Simulation summary

Q: What does r²SCAN+U give for orthorhombic BaCu₂O₄ (space group Fmmm)?
A: The net magnetization is 0.00 μB per atom.

Q: What does r²SCAN+rVV10 give for the cubic CsK₂P(100) surface (space group Fm3̄m)?
A: The E_surf is 0.34 J/m2.

Task: estimate the r²SCAN+U result for triclinic CuTiO₃ (copper titanate) (space group P1).
Answer: net magnetization 0.00 μB per atom

Task: estimate the r²SCAN result for trigonal Au₅Cs₂In₈ (space group P3̄m1).
Answer: ΔEf -0.29 eV/atom

Q: What does Boltzmann equation in PET-MAD, on a structure that the potential relaxed and DFT didn't give for trigonal Mg₂O₃Zn (space group P3̄m1) (temperature: 300)?
A: The mean lattice thermal conductivity κL at 300 K (BTE, machine learning potential) is 12.00 W/m-K, the highest principal lattice thermal conductivity at 300 K from the Peierls–Boltzmann equation with a machine-learned force field is 13.35 W/m-K, the κL along the lowest-κ direction at 300 K (MLIP, BTE) is 9.31 W/m-K, the MLIP-based Boltzmann-transport lattice thermal conductivity anisotropy (highest/lowest direction) at 300 K is 1.43, the average isotopically pure lattice thermal conductivity at 300 K (BTE, machine-learning potential) is 12.41 W/m-K and the average phonon linewidth as a percentage of frequency at 300 K from a BTE calculation with a machine learning potential (MLP) is 1.97 %.

Q: What does r²SCAN give for the orthorhombic B₆Sc₂W(041) surface (space group Pbam)?
A: The E_vac − EF is 4.12 eV.

Task: estimate the Boltzmann equation in r²SCAN result for zinc-blende Sn₀.₅Si₀.₅ (temperature: 300).
Answer: BTE-calculated mean phonon thermal conductivity κph at 300 K using the r²SCAN functional 83.07 W/m-K, lowest directional κL at 300 K (r2SCAN, phonon BTE) 83.07 W/m-K, ratio of largest to smallest principal lattice thermal conductivity at 300 K from the phonon Boltzmann equation at the r²SCAN level 1.00, mode-averaged phonon linewidth normalized by frequency at 300 K with the r2SCAN meta-GGA 0.1 % and coherence fraction κC/(κP + κC) at 300 K from r2SCAN BTE calculations 0.32 %

Q: What does HSE06 give for NaLiZn4In2Te8 (space group P-4)?
A: The atomic volume is 32.0 A^3/atom.

Q: What does r²SCAN give for rhombohedral O₇Pt₃Zn (space group R3̄)?
A: The ρ is 9.60 g/cm3, the decomposition energy (negative if stable) is 44 meV per atom and the crystal binding energy relative to isolated atoms is 4.26 eV/atom.

Task: estimate the Boltzmann equation in the hybrid HSE06 result for orthorhombic Cs₂CuNbTe₄ (space group Fddd) (temperature: 300).
Answer: average fractional linewidth Γ/ω at T = 300 K from the HSE06 phonon BTE 8.86 %

Task: estimate the Meep, on r²SCAN result for trigonal N₂₁Nb₁₅Si₄ (space group P3m1).
Answer: wire grid polarizer contrast ratio at 248 nm 47.1 dB and optical transmission through the wire-grid polarizer (WGP) at 248 nm 42 %

Task: estimate the the Bethe-Salpeter equation (on r²SCAN's bands) result for monoclinic B₂H₃NO₃ (space group P2₁).
Answer: BSE binding energy of the lowest singlet exciton 1.906 eV, E(S1) − E(T1) 458.2 meV, lowest bright exciton oscillator strength for optimally polarised light 21.0 per nm³, total oscillator strength of the lowest bright exciton 6.99 per nm³, E(first non-dark singlet) − E(S1) 0.000 meV and splitting between the lowest singlet and the lowest bright exciton 0.000 meV